Ca2Al2Se5 (P-3m1) was studied in optPBE-vdW, where its ΔEf equals -1.40 eV per atom.
Within hybrid DFT (HSE06), Heusler TiFe2Ge (remark: without LO-TO splitting) is found to have a top zone-centre optical mode of 323 1/cm.
RuCo2Ni2 (R-3m) was studied in HISS (remark: doubtful), where its atomic volume equals 12.8 A^3/atom.
ZrNbAlC (P-3m1) was studied in DFT (r2SCAN), where its phonon-limited basal-plane resistivity at 300 K equals 33.17 μΩ·cm, its phonon-limited resistivity along the c axis at 300 K equals 59.05 μΩ·cm and its electronic mean free path ℓ at 300 K equals 7.311 nm.
Within PET-OMAD-S (machine-learned potential), Ti3Au2Ga (P4/mmm) (remark: without LO-TO splitting) is found to have a top zone-centre optical mode of 261 1/cm.
Within LAK, Sc2ZrN3 (Immm) (-1.5% uniaxial strain along [010]) is found to have a near-Fermi-level density of states (DOS, window half-width ≈ 0.2 eV) of 0.183 states/eV per atom.
Within HSE06+D3, SiBr4 (I-42m) (remark: doubtful: two programs disagree under rev-vdW-DF2) is found to have a lattice parameter a of 5.958 Å.
Within BEEF-vdW, CoRh3Sn8 (P422) is found to have an atomic volume of 20.2 A^3/atom.